First-principles data

Rb4KNaAs2 (P-6m2) / PET-OMat-S (machine-learned potential) / atomic volume 40.0 A^3/atom
SnAu2SbBi2 (Cm) / MACE-MPA-0 (machine-learned potential) / atomic volume 28.1 A^3/atom
Ir3Co5Ti8 (I4/mmm) / PET-OMat-S (machine-learned potential) / atomic volume 14.1 A^3/atom
BaOsFeO6 (P312) / GGA-PBEsol (remark: doubtful) / atomic volume 13.9 A^3/atom